Compound & Symmetry & Functional & Elastic-constant Debye temperature TD [K] \\
\hline
YPdAuZn5 & C2/m & PET-MAD-S 1.6 (machine-learned potential) & 200.1 \\